A Y atom (bonded to 8 O at 2.11 to 2.94 Å; 0.5 Å into the amorphous Y2O3 from the interface) in a stack of Y2O3 on SiO2 (both amorphous) was studied in PBEsol ΔSCF on HSE06 geometries (remark: atoms' shifts narrowly missed their lab check; one small model of the interface), where its core-level Y 3d binding-energy shift (relative to the mean line inside the amorphous Y2O3) equals 0.66 eV, its initial-state part of the Y 3d shift (relative to the mean line inside the amorphous Y2O3) equals 0.55 eV and its final-state (screening) part of the Y 3d shift (relative to the mean line inside the amorphous Y2O3) equals 0.11 eV.